{"compound": "the gas-phase dissociation YCl3(py)⁻ → YCl3⁻ + pyridine", "system": "py: pyridine", "method": "ωB97M-V//ωB97X-D3(BJ)", "remark": "not checked against measurements", "ΔE_diss(0 K) [eV]": 1.62}
{"compound": "gas-phase dissociation AsMe2(NHtBu)⁺ → AsMe(NHtBu)⁺ + CH3", "method": "ωB97M-V//ωB97X-D3(BJ)", "remark": "not checked against measurements", "ΔE_diss(0 K) [eV]": 1.48}
{"compound": "gas-phase dissociation SbH2(NEt2)⁻ → SbH2⁻ + NEt2", "method": "ωB97M-V//ωB97X-D3(BJ)", "remark": "not checked against measurements; the ion is at best metastable", "ΔE_diss(0 K) [eV]": 0.40}
{"compound": "gas-phase dissociation La(NH2)(NMe2)2⁻ → La(NMe2)2 + NH2⁻", "method": "ωB97M-V//ωB97X-D3(BJ)", "remark": "not checked against measurements", "ΔE_diss(0 K) [eV]": 3.58}
{"compound": "gas-phase dissociation CrO2H(NMe2)⁺ (rearranged) → CrO2(NMe2) + H⁺", "method": "ωB97M-V//ωB97X-D3(BJ)", "remark": "not checked against measurements; unsure, as CCSD(T) disagrees; the double hybrid and the other functionals disagree; spin-contaminated", "ΔE_diss(0 K) [eV]": 9.12}
{"compound": "gas-phase dissociation Te(OiPr)2⁺ → Te(OiPr) + OiPr⁺ (rearranged)", "method": "ωB97M-V//ωB97X-D3(BJ)", "remark": "not checked against measurements", "ΔE_diss(0 K) [eV]": 0.35}
{"compound": "gas-phase dissociation NiCl2(tmeda)⁺ → NiCl2⁺ + tmeda", "system": "tmeda: tetramethylethylenediamine", "method": "ωB97M-V//ωB97X-D3(BJ)", "remark": "not checked against measurements; a ground state's spin is unsure; spin-contaminated", "ΔE_diss(0 K) [eV]": 5.34}
{"compound": "gas-phase dissociation CoCp(CO)(NMe3)⁺ → Co(CO)(NMe3) + Cp⁺", "method": "ωB97M-V//ωB97X-D3(BJ)", "remark": "not checked against measurements", "ΔE_diss(0 K) [eV]": 5.61}
{"compound": "gas-phase dissociation SeMe(OSiMe3)⁺ → SeMe + OSiMe3⁺ (rearranged)", "method": "ωB97M-V//ωB97X-D3(BJ)", "remark": "not checked against measurements", "ΔE_diss(0 K) [eV]": 1.00}
{"compound": "gas-phase dissociation Zr(OMe)3(OSiMe3)⁺ → Zr(OMe)2(OSiMe3) + OCH3⁺ (rearranged)", "method": "ωB97M-V//ωB97X-D3(BJ)", "remark": "not checked against measurements", "ΔE_diss(0 K) [eV]": 3.25}
{"compound": "gas-phase dissociation CoCp(CO)(thf)⁺ → CoCp(thf)⁺ + CO", "system": "thf: tetrahydrofuran", "method": "ωB97M-V//ωB97X-D3(BJ)", "remark": "not checked against measurements", "ΔE_diss(0 K) [eV]": 0.91}
{"compound": "the gas-phase dissociation La(OH)(OiPr)2⁻ → La(OiPr)2 + OH⁻", "method": "ωB97M-V//ωB97X-D3(BJ)", "remark": "not checked against measurements", "ΔE_diss(0 K) [eV]": 3.82}